When the TaC–Si(001) interface is calculated with r²SCAN with HSE06 band edges (remark: this method failed a lab check: a barrier's change between two nitrides or other such compounds on Si or Ge), the barrier height ΦBn is 0.386 eV and the barrier height ΦBp is 0.733 eV. We ran r²SCAN+rVV10 on P-4m2 HgCdTe2(100) [zincblende (110)] on Fd-3m Si(100), fit 4 and found that its work of separation is 1.34 J/m^2, its minimum distance across the interface d_min is 2.43 Å and its interface dipole barrier is -0.339 eV. When CaMoO6Sr2 (P2_1/c) is calculated with DFT (r2SCAN), the net magnetization is 0.00 Bohr magnetons per atom. When B32 LiGa(100) grown on orthorhombic Ag2SO4(001) is calculated with r²SCAN+rVV10, the minimum distance across the interface d_min is 1.83 Å and the interface dipole barrier is -1.16 eV. When monoclinic YNbO4(22-1) grown on tetragonal Cs2HgO2(101) is calculated with r²SCAN+rVV10, the work of separation is 0.699 J/m^2, the minimum distance across the interface d_min is 2.24 Å and the interface dipole barrier is 2.62 eV. When rhombohedral KSmS2(10-14) grown on tetragonal CuInSe2(110) is calculated with r²SCAN+rVV10, the work of separation is 0.560 J/m^2, the minimum distance across the interface d_min is 2.31 Å and the interface dipole barrier is -1.43 eV. When P6422 TaSi2(0001) on Cmcm Hf3AlN(001) is calculated with r²SCAN+rVV10, the work of separation is 3.63 J/m^2, the minimum distance across the interface d_min is 2.52 Å and the work function difference (TaSi2 minus Hf3AlN) is 0.516 eV. When AlTe3Y (Ama2) is calculated with evGW0 from r²SCAN, the evGW0 direct band gap is 2.45 eV. We ran r²SCAN+rVV10 on P-4m2 InGaSb2(100) [zincblende (110)] on I-42m Cu2HgSiTe4(103), fit 3 and found that its work of separation is 0.538 J/m^2, its minimum distance across the interface d_min is 2.61 Å and its interface dipole barrier is -0.287 eV. We ran r²SCAN+rVV10 on I41/amd Sn(101) on P63/mmc PtSb(10-10), fit 3 and found that its work of separation is 1.29 J/m^2, its minimum distance across the interface d_min is 2.75 Å and its work function difference (Sn minus PtSb) is -0.534 eV. When R-3m BaNiF6(11-20) on P63/mmc WSe2(0001) is calculated with r²SCAN+rVV10 with HSE06 band edges, the barrier height for holes going from BaNiF6 to WSe2 is -3.52 eV and the barrier height for electrons going from WSe2 to BaNiF6 is -0.952 eV. We ran r²SCAN+rVV10 on oP10-CrB4(001) grown on monoclinic Ag2ZnSiO4(010) and found that its minimum distance across the interface d_min is 1.41 Å and its interface dipole barrier is -0.318 eV. When PbI2 on Mo0.5W0.5Te2 is calculated with r²SCAN+rVV10 with HSE06 band edges (remark: this method failed a lab check: barrier for holes), the barrier height for holes going from Mo0.5W0.5Te2 to PbI2 is 1.88 eV. When monoclinic HfS3(001) grown on tetragonal Zr3GeO8(001) is calculated with r²SCAN+rVV10, the work of separation is 0.370 J/m^2, the minimum distance across the interface d_min is 3.12 Å and the interface dipole barrier is -0.463 eV. When hexagonal Sr(10-10) grown on hexagonal GaN(10-10) is calculated with r²SCAN+rVV10 (remark: this method failed a lab check: work of separation), the work of separation is 1.83 J/m^2. When I4mm BaSrTi2O6(110) [perovskite (100)] on P-43m Cu3VSe4(100) is calculated with r²SCAN+rVV10 with HSE06 band edges, the barrier height for holes going from BaSrTi2O6 to Cu3VSe4 is -0.464 eV and the barrier height for electrons going from Cu3VSe4 to BaSrTi2O6 is 1.14 eV. We ran DFT (r2SCAN) on NSb3Sn2Zn2 (C2) and found that its net magnetization is 0.00 Bohr magnetons per atom. When Al0.6La0.4O1.5/GaN is calculated with r²SCAN with hybrid band edges (remark: a learned potential made the glass; this method failed a lab check: barrier for electrons), the conduction-edge offset (barrier for electrons) is 2.22 eV. We ran r²SCAN+rVV10 on face-centered cubic Pt(100) grown on orthorhombic LaInO3(100) (remark: this method failed a lab check: work of separation) and found that its work of separation is 1.96 J/m^2. When HfSiO4 with a Ta3Si overlayer is calculated with r²SCAN with HSE06 band edges (remark: a learned potential made the glass; doubtful), the barrier height ΦBp is 4.61 eV. When a PbFCl-type LaSF(001)/chalcopyrite MgGeAs2(110) heterostructure, lattice match 3 is calculated with r²SCAN+rVV10 with HSE06 band edges, the barrier height for holes going from LaSF to MgGeAs2 is -2.08 eV and the barrier height for electrons going from MgGeAs2 to LaSF is -1.24 eV. When α-GaGeTe(0001) grown on tetragonal MgF2(101) is calculated with r²SCAN+rVV10, the work of separation is 0.221 J/m^2, the minimum distance across the interface d_min is 3.14 Å and the interface dipole barrier is -0.107 eV. When face-centered cubic Ag(111) grown on stannite-type Cu2CdSnTe4(101), lattice match 3 is calculated with r²SCAN+rVV10, the minimum distance across the interface d_min is 2.76 Å and the interface dipole barrier is -0.307 eV. We ran r²SCAN+rVV10 on Ga2GeTe (I-42d) and found that its DFT (r2SCAN+rVV10) work of adhesion to the magnesium (0001) surface is 1.05 J/m^2, its r2SCAN+rVV10 interfacial energy with Mg(0001) is 0.38 J/m^2 and its wetting ratio Wad/2γ with Mg(0001) (r²SCAN+rVV10) is 0.743.